silanol-terminated α-quartz SiO2(0001) slab (geminal SiOH: 9.7 nm⁻²), C atom (in C6H20AlN3; bonded to 3 H and N; C-N 1.48 Å; one of 5 alike) of reacted Al(NMe2)3 (turned into C6H20AlN3 (with H2 from the slab, on O)), adsorbed at a surface density of 0.70 × 10¹⁴ per cm²; PBEsol ΔSCF on r2SCAN+rVV10 geometries (remark: not checked against measurements; other products may be lower); C 1s BE shift referenced to C with 3 H and one N as bonded neighbours in Al(NMe2)3 vapour: 1.11 eV
non-crystalline Al2O3 carrying 7.2 OH per nm² of surface, C atom (in C12H33N4Zr; bonded to 3 H and C; C-C 1.51 Å) of reacted Zr(NEtMe)4 (turned into C12H33N4Zr (with H from the slab, on O)), adsorbed at a surface density of 0.45 × 10¹⁴ per cm²; PBEsol ΔSCF on r2SCAN+rVV10 geometries (remark: not checked against measurements; one small patch, and a learned potential made the glass; the surface is metastable, as it has a lower form; other products may be lower); C 1s CLS referenced to C bonded to 3 H and C in the free Zr(NEtMe)4 molecule: 0.35 eV
hydroxylated monoclinic HfO2(-111), with 2.3 terminal OH and 2.3 bridging OH per nm², C atom (in C9H16HfN2; bonded to H, 2 C and Hf; one of 5 alike) of the adsorbed product of the step O-Hf(C5H5)(NMe2)2* + O → O-Hf(C5H5)(NMe2)(NMeCH2)* + OH (earlier: HfCp(NMe2)3 binds at O-H and loses NMe2 as HNMe2), coverage 0.76 per nm²; PBEsol ΔSCF on r2SCAN+rVV10 geometries (remark: not checked against measurements; the product may have lower forms); C 1s core-level shift with respect to C bound to H, 2 C and Hf in gas-phase CpHf(NMe2)3: -0.34 eV